Calculated properties

We ran PBEsol on Ni3In2Sn (R32) and found that its density of states N(E) averaged over approximately E_F ± 0.4 eV is 0.507 states/eV per atom, its Hill shear modulus is 35.13 GPa, its Hill-averaged Young's modulus is 95.74 GPa, its Γ-point frequency of the computational cell's topmost phonon branch is 236.7 1/cm, its ν (Hill average) is 0.363 and its longitudinal sound speed in the polycrystalline material is 4.361 km/s.

When AuAg₄In₃ (#187) is calculated with HSE06, the E_f is 0.0 eV atom⁻¹.

When CdZn₇S₆Se₂ (#156) is calculated with HSE06, the calculated lowest direct bandgap is 2.484 eV and the direction-averaged hole mass m_h (harmonic mean) is 0.448 mₑ.

We ran WC on TaZn₃ (#187) and found that its density of states N(E) averaged over approximately E_F ± 0.2 eV is 0.525 states/eV per atom and its average v_F is 5.327 10⁵ m/s.

We ran r²SCAN on GeS₂ (#122) (+1.2% [110] uniaxial strain) and found that its E_strain is 0.138 meV per atom and its uniaxial normal stress (compression negative) is 0.245 GPa.

When TaF₂Cl₂ (#13) (at 4.5 GPa) is calculated with vdW-DF2, the atomic volume is 18 A^3/atom.

When Mg2Zn2S3Se (Pm) (+1.6% uniaxial strain along [010], other dimensions held) is calculated with r²SCAN, the mean nearest-neighbour distance is 2.389 angstrom, the shortest Se nearest-neighbour distance is 2.461 angstrom and the longest Se–neighbour distance in the first coordination sphere is 2.568 angstrom.

We ran HSE06 on K₂SrPb₂Se₄ (#12) and found that its lowest Γ-point phonon frequency excluding acoustic modes (imaginary reported as negative) is 28.24 1/cm.

We ran revTPSS on ZrPd₂Al (#225) (using the ZrPd₂In cell parameters) and found that its density of states N(E) averaged over approximately E_F ± 0.2 eV is 0.711 states/eV per atom and its average v_F is 3.904 10⁵ m/s.

When L10 AgPd (periodic 1/1 multilayer) is calculated with PBEsol, the atomic volume is 16 A^3/atom.

We ran vdW-DF2 on SrMoAsO₆ (#149) and found that its density of states N(E) averaged over approximately E_F ± 0.2 eV is 0.306 states/eV per atom.

We ran r²SCAN on YScAu2Ge2 (P3m1) (+0.8% biaxial strain in the (0001) plane) and found that its calculated bandgap is 0.0 eV.